Calculated properties

Compound & Case & Theory & Remark & Transition-state energy (relative to the separated reactants) [eV] & Activation barrier (from the adsorbed state) [eV] & Shift of the transition-state energy by the inhibitor (inhibited less uninhibited surface, each at its best site) [eV] \\
\hline
amorphous HfO₂ surface with an OH density of 6.7 nm⁻² & reaction O-H* + HfCl4 → O-HfCl3* + HCl at a full inhibitor layer of phenylphosphonic acid (bound by PhPO3H2 + OH* → PC6H5O3* + H* + H2O; 3.3 per nm²), less one molecule per cell,, cell footprint 1.19 nm² & r2SCAN+rVV10 & not checked against measurements; from a constrained structure, not a true saddle; one patch of a glass that a learned potential made; the true top may be higher & -0.34 & 1.20 & 1.30 \\
amorphous Al2O3 with 7.2 OH per nm² & reaction GaCl3 → GaCl2* + Cl* at a full inhibitor layer of aniline (bound by aniline + OH* → C6H6N* + H2O; 4.5 per nm²), 1.11 nm² cell & ωB97M-V//r2SCAN+rVV10 & not checked against measurements; one patch of a glass that a learned potential made; the slab has a lower form & 0.14 & 0.71 & 2.03 \\